Computed values

With DFT-PBEsol, we obtain for the (11-20) surface of RuNi2Cu (space group R3m) (3.8 Å film) a vacuum work function of 4.55 eV. Calculations on the (100) surface of AuPb3 (space group I-42m) (9.0 Å film) with DFT-r2SCAN yield a vacuum work function of 3.85 eV. With DFT-r2SCAN, we obtain for the (100) surface of CaRhNiSi2 (space group I-4m2) (5.9 Å film) a vacuum work function of 4.04 eV. With DFT-PBEsol, we obtain for the (10-10) surface of Pd3AgCu2 (space group P-3m1) (4.7 Å film) a vacuum work function of 5.01 eV. Calculations on the (100) surface of Y3Sc7 (space group C2/m) (8.3 Å film) with DFT-PBEsol yield a vacuum work function of 3.12 eV. Calculations on the (010) facet of Ba2CaIn2Sb4 (space group C2/m, #12) (7.7 Å thick layer) with rev-vdW-DF2 yield a vacuum work function of 3.68 eV. With DFT (LDA), we obtain for the (10-10) facet of TiPo (space group P63/mmc, #194) (6.5 Å thick layer) a vacuum work function of 3.94 eV. With r²SCAN-L, we obtain for a film, in (0001) orientation, of AsTe2 (thickness ≈ 11 Å, S substituted for the outermost Te) a vacuum work function of 5.64 eV. Calculations on the (100) surface of AgCu (space group P4/nmm) (5.7 Å film) with vdW-DF-C09 yield a vacuum work function of 4.20 eV. With HSE12s, we obtain for the (100) facet of TiNi2Al5 (space group I4/mmm, #139) (7.8 Å thick layer) a vacuum work function of 4.51 eV. With DFT-HSE06, we obtain for the (001) facet of W4AlSe8 (space group F-43m, #216) (5.1 Å thick layer) a vacuum work function of 4.48 eV. With DFT (LDA), we obtain for a freestanding sheet of Ag2TcI6 (space group R-3, #148) (thickness of 2 layers) a vacuum work function of 5.61 eV.